DFT results

the reaction Mo((CH3)3CN)2Cl2* + H* → Mo((CH3)3CN)2Cl* + HCl* on Mo(110); harmonic transition-state theory on rev-vdW-DF2 (remark: this method missed its lab check on barriers; probably too high; only an estimate, as no saddle converged); log10 of the forward rate constant in s⁻¹ (200 °C, per site at unit coverages) -10.0; log10 of the forward rate constant in s⁻¹ (300 °C, per site at unit coverages) -5.8; log10 of the forward rate constant in s⁻¹ (400 °C, per site at unit coverages) -2.8; log10 of the backward rate constant in s⁻¹ (300 °C, per site at unit coverages) 12.7
CHCCHCCHCHO* + O* → CHCCHCCHCO* + OH* on Ru(0001); harmonic transition-state theory on optB88-vdW//rev-vdW-DF2 (remark: the same calculation in rev-vdW-DF2 missed its lab check on barriers); log10 of the forward rate constant in s⁻¹ (200 °C, per site at unit coverages) -2.4; log10 of the forward rate constant in s⁻¹ (300 °C, per site at unit coverages) 0.4; log10 of the forward rate constant in s⁻¹ (400 °C, per site at unit coverages) 2.4; log10 of the backward rate constant in s⁻¹ (300 °C, per site at unit coverages) 2.4
reaction Rh(C2H4)2(Cp)* → Rh(C2H4)(Cp)* + C2H4* on Rh(111) precovered with 3.8 NH per nm², surface cell area 1.57 nm²; harmonic transition-state theory on r2SCAN+rVV10//rev-vdW-DF2 (remark: the same calculation in rev-vdW-DF2 missed its lab check on clean surfaces' barriers; only an estimate, as no saddle converged; the slab's lower magnetic state isn't used; may be too fast, as any rise to the separated fragments isn't counted); log10 of the forward rate constant in s⁻¹ (200 °C) 2.5; log10 of the forward rate constant in s⁻¹ (300 °C) 4.7; log10 of the forward rate constant in s⁻¹ (400 °C) 6.3
SiFCH3(ads) → CH3(ads) + SiF(ads) on Ir(111); harmonic transition-state theory on optB88-vdW//rev-vdW-DF2 (remark: the same calculation in rev-vdW-DF2 missed its lab check on barriers); log10 of the forward rate constant in s⁻¹ (200 °C) 6.9; log10 of the forward rate constant in s⁻¹ (300 °C) 7.8; log10 of the forward rate constant in s⁻¹ (400 °C) 8.4; log10 of the backward rate constant in s⁻¹ (300 °C, per site at unit coverages) 6.7
COH* → CO* + H* on the Sc/Si-terminated ScSi(010) surface (lattice constants c < a < b); harmonic transition-state theory on r2SCAN+rVV10//rev-vdW-DF2 (remark: the same calculation in rev-vdW-DF2 missed its lab check on barriers; the program warned about an electronic state); log10 of the forward rate constant in s⁻¹ (200 °C) 7.6; log10 of the forward rate constant in s⁻¹ (300 °C) 8.5; log10 of the forward rate constant in s⁻¹ (400 °C) 9.1; log10 of the backward rate constant in s⁻¹ (300 °C, per site at unit coverages) -4.7